When ScCuAu4 (P4/mmm) is calculated with r2SCAN, the density of states at the Fermi energy is 0.34 per eV per atom. We ran r2SCAN on HfTiInC (P63mc, no. 186) and found that its density of states at the Fermi energy is 0.26 per eV per atom. When ordered SrIn1.5Al0.5 (P3m1, no. 156) is calculated with r2SCAN, the density of states at the Fermi energy is 0.10 per eV per atom. When Li2AgSn (Fm-3m, no. 225) is calculated with r2SCAN, the density of states at the Fermi energy is 0.28 per eV per atom. When Y6GeTe5 (C2/m, no. 12) is calculated with r2SCAN+rVV10, the density of states at the Fermi energy is 0.45 per eV per atom. We ran r2SCAN+U on FePd2F8 (C2/m, no. 12) and found that its density of states at the Fermi energy is 0.11 per eV per atom. We ran r2SCAN on Sc5Pd2In4 (Pbam, no. 55) and found that its density of states at the Fermi energy is 0.47 per eV per atom. We ran r2SCAN on C15 HfCo2 (Fd-3m) and found that its density of states at the Fermi energy is 0.43 per eV per atom. We ran r2SCAN on Sc4OsHg3 (P4/mmm, no. 123) and found that its density of states at the Fermi energy is 0.64 per eV per atom. We ran r2SCAN on La2Au4Ga3Al (P-4m2) and found that its density of states at the Fermi energy is 0.53 per eV per atom. We ran r2SCAN on YVFe10Co (Imm2, no. 44) and found that its density of states at the Fermi energy is 0.47 per eV per atom. When Ba6Mg5Ag (Cmmm, no. 65) is calculated with r2SCAN, the density of states at the Fermi energy is 0.81 per eV per atom.